hafnium vanadium molybdenum silicide (Hf₂VMo₃Si₃) (Amm2, no. 38); BLYP (remark: doubtful: it includes the strain energy of another functional's geometry); energy of mixing ΔE_mix (reference states: HfMoSi and VMoSi, both in space group P-62m): 21.62 meV atom⁻¹